1. ordered Cd0.25Zn0.75O (010) surface [#8], 6.6 Å film: DFT (PBE) (remark: doubtful: it includes the strain energy of another functional's geometry) specific surface energy 0.94 J/m²
2. ZnIn2S4, Cl substituting for S (next to 3 Zn) in a sheet, 1 in 16: DFT (PBE) (remark: doubtful) vacuum work function 5.45 eV
3. NiCo3GeSi3 [#146], Cu substitutional on Ge (Cu_Ge), 1 in 4: r2SCAN+SOC density of states within about 0.4 eV of the Fermi energy 0.311 states/eV per atom
4. MgAg3 [I4/mmm], (100) surface, 8.1 Å film: DFT (r2SCAN) (remark: doubtful: it includes the strain energy of another functional's geometry) specific surface energy 1.01 J/m²
5. hafnium titanium carbide (HfTiC) [#160]: DFT (PBEsol) formation energy -0.68 eV atom⁻¹
6. intermetallic TiNbRuAl2 [#107]: PET-OMat-S (machine-learned potential) formation energy -0.40 eV atom⁻¹
7. hafnium tin oxide (HfSnO4) [#65], (010) surface, 10.2 Å film: DFT (LDA) E_vac − E_VBM 7.29 eV
8. magnesium titanium oxide (Mg2Ti3O8) [#12], (100) surface, 4.9 Å film: SevenNet-0 (machine-learned potential) specific surface energy 0.80 J/m²
9. hcp germanium (0001) surface, 12.5 Å film: DFT (PBEsol) density of states within about 0.2 eV of the Fermi energy 0.537 states/eV per atom
10. intermetallic Cu2Ni3Sn2 (001) surface [#12], 14.5 Å film: MACE-MPA-0 (machine-learned potential) specific surface energy 1.01 J/m²
11. intermetallic IrPd [#166]: DFT (r2SCAN) density of states within about 0.2 eV of the Fermi energy 1.202 states/eV per atom, average electron speed at the Fermi level 4.815 10⁵ m/s
12. manganese iron vanadium oxide (MnFeV2O7) [#5]: hybrid DFT (HSE06) calculated E_LUMO − E_HOMO 1.012 eV, max. atomic spin moment ms 4.076 μB
13. alpha-LiH2N [#82], neutral Li vacancy (V_Li) (14-fold site), 32-atom cell, from the pure elements: PET-OMat-S+D3(BJ) (machine-learned potential) formation enthalpy 3.21 eV
14. ordered PtGe0.5Si0.5 [#26]: DFT (LDA) a 3.638 Å, b lattice parameter 5.969 Å, c-axis length 5.626 Å, theoretical density 13.34 g/cm^3, mean nearest-neighbour (NN) spacing 2.420 Å, smallest interatomic separation 2.380 Å
15. hafnium tantalum niobium carbide (HfTa2NbC4) [#65]: LDA+SOC density of states within about 0.4 eV of the Fermi energy 0.315 states/eV per atom
16. ordered W0.5Mo0.5N [#156]: DFT (LDA) a 2.897 Å, c-axis length 6.249 Å
17. ordered Ta0.5Nb0.5N (11-20) surface [#187], 4.4 Å film: DFT (PBE) vacuum work function 3.55 eV
18. TaSTe [R3m], sheet, 1 layer: revPBE density of states within about 0.2 eV of the Fermi energy 1.009 states/eV per atom
19. ordered CdSe0.25Te0.75 [#156], Bi substitutional on Te (Bi_Te) (site 1 of 3), 1 in 12: DFT (PBE) a 4.601 Å, c-axis length 15.22 Å, average bond length at the dopant site (4 nearest neighbors) 2.886 Å, ΔV/V (per-atom volumes) 0.381 %
20. EuO [Fm-3m], (001) surface, 5.1 Å film: HSEsol (remark: doubtful: this k-mesh is coarse for a metal) vacuum work function 2.08 eV [measured: EuO (Fm-3m): work function 1.8 eV]
21. CuCoSbAs (11-20) surface [#156], 3.8 Å film: DFT (PBEsol) specific surface energy 0.80 J/m²
22. lead tin selenide (Pb4SnSe5) [#166], (010) surface, 4.3 Å film: DFT (LDA) specific surface energy 0.34 J/m²
23. 1T-SnSSe: SevenNet-0+D3(BJ) (machine-learned potential) volume 23.2 Å^3/atom
24. tetragonal tungsten disilicide (001) surface, 15.6 Å film: DFT (PBEsol) density of states within about 0.2 eV of the Fermi energy 0.362 states/eV per atom